formula  symmetry  functional  result
orthorhombic Na<sub>3</sub>CuO<sub>2</sub>  Ibam, #72  DD-r2SCANH with spin-orbit coupling  calculated VBM–CBM gap 3.7 eV
monoclinic Sn<sub>3</sub>(SO<sub>4</sub>)<sub>2</sub>(SeO<sub>4</sub>)<sub>4</sub>  P2<sub>1</sub>/c, #14  G0W0 with spin-orbit coupling  calculated VBM–CBM gap 5.4 eV
triclinic AgP<sub>3</sub>O<sub>8</sub>  P-1, #2  r2SCAN+rVV10  calculated VBM–CBM gap 3.0 eV
orthorhombic Sc<sub>37</sub>Si<sub>30</sub>S<sub>7</sub>  Cmm2, #35  DFT (r2SCAN)  shear modulus μ 58 GPa; Young's modulus of elasticity 142 GPa